We ran PBEsol on MgAg2 (Cmcm) (at a pressure of 4 GPa) and found that its a is 8.678 Å, its unit-cell edge length b is 4.862 Å, its lattice parameter c is 4.700 Å, its calculated density is 8.040 g/cm³, its average nearest-neighbor distance is 2.781 Å and its minimum distance from Mg to its nearest neighbors is 2.781 Å.
When InS (R3m) (at a pressure of 1.5 GPa) is calculated with PBE+D3(BJ), the a is 3.834 Å, the lattice parameter c is 23.44 Å, the calculated density is 4.904 g/cm³, the average nearest-neighbor distance is 2.514 Å and the average S-site bond length (3 nearest neighbors) is 2.514 Å. Experiment gives InS (orthorhombic, Pnnm) at ambient pressure a density of 5.2 g/cm³ (298 K).